Computed values

Calculations on NaLiMnSe2 (No. 156) with r²SCAN, averaged at 300 K yield an average hole effective mass of 1.19 m_0.

Calculations on BiSbSeS2 (No. 160) with r²SCAN+rVV10 yield a crystal density of 6.00 g cm⁻³, an E_compound − E_competing phases of 67 meV/atom and an E_coh per atom of 3.15 eV atom⁻¹.

Calculations on Nd4As5Te3 (No. 6) with r²SCAN+rVV10 yield a mean atomic volume of 26.1 A^3/atom.

With r2SCAN meta-GGA, we obtain for LiTcB4 (No. 71) a magnetization M of 0.00 Bohr magnetons per atom.

With r2SCAN meta-GGA, we obtain for LuRhPdGe2 (No. 119) a crystal density of 10.17 g cm⁻³, an E_compound − E_competing phases of 67 meV/atom, an E_coh per atom of 5.10 eV atom⁻¹ and an electronic density of states at the Fermi level N(EF) of 0.52 per eV per atom.

Calculations on KAuO2 (Cmcm) (temperature: 300) with Boltzmann equation in PET-MAD, on a structure that the potential relaxed and DFT didn't yield an isotropic average of the lattice thermal conductivity κl at 300 K from MLP-based BTE calculations of 5.37 W/m·K, a MLIP-BTE lattice thermal conductivity κL in the best-conducting direction at 300 K of 12.51 W/m·K, a lattice thermal conductivity along the least conductive direction at 300 K (BTE, machine-learned potential) of 1.24 W/m·K, an anisotropy factor κ_lat(max)/κ_lat(min) at T = 300 K from the BTE with MLIP force constants of 10.12, a direction-averaged LTC in the isotopically pure limit at 300 K (MLP-based phonon BTE) of 5.40 W/m·K and a mean relative phonon linewidth at 300 K (BTE, machine-learning potential) of 3.0 %.

Calculations on rubidium cadmium bromide (No. 62) with r²SCAN, of the electrons alone, at long wavelengths yield a birefringence magnitude of 0.051 and an optical index n of 1.848.

With r2SCAN meta-GGA, we obtain for IrBe2 (No. 139) a mean atomic volume of 10.1 A^3/atom.